DFT results

Crystal	Space group	Case	Theory	Remark	Result
CdZnSe2O6	P2_1/c, monoclinic	-	DFT-LDA	-	volume 11.7 A^3/atom
KO4Br	I41/a	(001) surface, 9.8 Å film	RPBE	doubtful: it includes the strain energy of another functional's geometry	surface energy σ 0.07 J m-2
In2GaB2AlAs6	Cm, monoclinic	-	r2SCAN meta-GGA	-	hole effective mass (harmonic mean over directions) 0.136 m0
Zn2SSe	R3m, rhombohedral	Bi substitutional on Zn (next to 3 S and 1 Se), 1 of 14 replaced	revTPSS	-	calculated max. energy gap near E_F 1.346 eV; calculated HOMO-LUMO gap 0.267 eV